cubic SrTiO₃ | HSEsol (remark: the highest of several) | wavenumber of the LO mode at the zone centre 805 1/cm
1T-ZrS2 (P-3m1) | PBE+D3 (remark: the highest of several in any direction) | wavenumber of the LO mode at the zone centre 344 1/cm
perovskite KMgF3 (Pm-3m) | BLYP (remark: the highest of several) | wavenumber of the LO mode at the zone centre 508 1/cm
monoclinic K₃YF₆ | BLYP (remark: the highest of several in any direction) | wavenumber of the LO mode at the zone centre 440 1/cm
xenotime YPO4 (I41/amd) | PBE0 (remark: the highest of several in any direction) | wavenumber of the LO mode at the zone centre 1203 1/cm
wurtzite BeO (P63mc) | RPBE (remark: the highest of several in any direction) | wavenumber of the LO mode at the zone centre 1050 1/cm [experiment: zone-centre LO phonon 1095 cm⁻¹ (wurtzite (bromellite), A1)]
tetragonal MgF₂ | HSE06+D3 (remark: the highest of several in any direction) | wavenumber of the LO mode at the zone centre 631 1/cm
scheelite-type BaWO₄ (#88) | PBE0 (remark: the highest of several in any direction) | wavenumber of the LO mode at the zone centre 917 1/cm
CdSiP2 (I-42d) | RPBE (remark: the highest of several in any direction) | wavenumber of the LO mode at the zone centre 473 1/cm
bismuthinite (Bi₂S₃) (#62) | PBE+D3 (remark: the highest of several in any direction) | wavenumber of the LO mode at the zone centre 291 1/cm
KNb3O8 (Cmcm) | HSEsol (remark: the highest of several in any direction) | wavenumber of the LO mode at the zone centre 1041 1/cm
rhombohedral RbClO₃ (#160) | HSE06 hybrid DFT (remark: the highest of several in any direction) | wavenumber of the LO mode at the zone centre 1071 1/cm
wurtzite CdSe (P63mc) | HSE06+D3 (remark: the highest of several in any direction) | wavenumber of the LO mode at the zone centre 215 1/cm [experiment: zone-centre LO phonon 207.25 cm⁻¹ (single crystal, A1 or E1 not distinguished, Raman scattering)]
delafossite CuInO₂ | r2SCAN meta-GGA (remark: the highest of several in any direction) | wavenumber of the LO mode at the zone centre 715 1/cm
InTe (Fm-3m) | PBE0 (remark: the same as its TO mode, since it is a metal in this method) | wavenumber of the LO mode at the zone centre 79.5 1/cm
cubic SiP₂O₇ (#205) | r2SCAN meta-GGA (remark: the highest of several) | wavenumber of the LO mode at the zone centre 1347 1/cm
YVO4 (I41/amd) | B3LYP (remark: the highest of several in any direction) | wavenumber of the LO mode at the zone centre 966 1/cm
TmPO4 (I41/amd) | r2SCAN meta-GGA (remark: the highest of several in any direction) | wavenumber of the LO mode at the zone centre 1194 1/cm
chalcopyrite CuGaS2 (I-42d) | DFT-LDA (remark: the highest of several in any direction) | wavenumber of the LO mode at the zone centre 390 1/cm
monoclinic LiV₃O₈ (#11) | r²SCAN+D3 (remark: the highest of several in any direction) | wavenumber of the LO mode at the zone centre 1069 1/cm
ZnAl₂O₄ spinel (#227) | B3LYP (remark: the highest of several) | wavenumber of the LO mode at the zone centre 824 1/cm
scheelite-type CaMoO₄ | BLYP (remark: the highest of several in any direction) | wavenumber of the LO mode at the zone centre 867 1/cm
chalcopyrite CuInS2 (I-42d) | r²SCAN+D4 (remark: the highest of several in any direction) | wavenumber of the LO mode at the zone centre 344 1/cm
delafossite CuGaO₂ (#166) | HSE06 hybrid DFT (remark: the highest of several in any direction) | wavenumber of the LO mode at the zone centre 764 1/cm
scheelite-type BaMoO₄ (#88) | r2SCAN meta-GGA (remark: the highest of several in any direction) | wavenumber of the LO mode at the zone centre 914 1/cm
monoclinic ZrS₃ (#11) | DFT (PBE) (remark: the highest of several in any direction) | wavenumber of the LO mode at the zone centre 520 1/cm
stannite-type Cu₂CoSnS₄ | PBE+U (remark: the highest of several in any direction) | wavenumber of the LO mode at the zone centre 327 1/cm
monoclinic Ga₂S₃ (#9) | RPBE (remark: the highest of several in any direction) | wavenumber of the LO mode at the zone centre 403 1/cm [experiment: Ga2S3 (γ, F-43m): zone-centre LO phonon 10.8 THz (298 K, infrared reflectivity)]
2H-WSe₂ | PBE+D3 (remark: the highest of several in any direction) | wavenumber of the LO mode at the zone centre 304 1/cm
magnetoplumbite-type BaFe₁₂O₁₉ | r²SCAN+U (remark: the highest of several in any direction; with HSE06's ε∞) | wavenumber of the LO mode at the zone centre 707 1/cm
scheelite SrWO₄ | revPBE (remark: the highest of several in any direction) | wavenumber of the LO mode at the zone centre 863 1/cm
ferroelectric NaNO₂ | revPBE+D3 (remark: the highest of several in any direction) | wavenumber of the LO mode at the zone centre 1319 1/cm